r2SCAN+rVV10 and r2SCAN predicts that InI [Cmcm] has a strongest infrared line of 58 cm-1, a strongest infrared line's intensity of 113 km/mol, a total infrared intensity of 331 km/mol and a highest polar longitudinal frequency of 111 cm-1. DFT (r2SCAN) gives SrAl4O7 [Pmn2_1] (300 K) a median speed (heat carriers along the best direction) of 1.9 km/s and a median lifetime (heat carriers along the best direction) of 1.2 ps. HSE06+SOC predicts that Sn5SeS4 [C2/m] has a undoped carriers of each sign (300 K) of 1.1e+18 per cm³, a undoped carriers of each sign (600 K) of 1.1e+19 per cm³ and a undoped carriers of each sign (900 K) of 3.1e+19 per cm³. DFT (r2SCAN) gives ZnSi64 [P-43m] (300 K) a cubic forces at classical thermal displacements percent of harmonic of 15 and a four phonon percent of heat carrying phonons scattering of 6.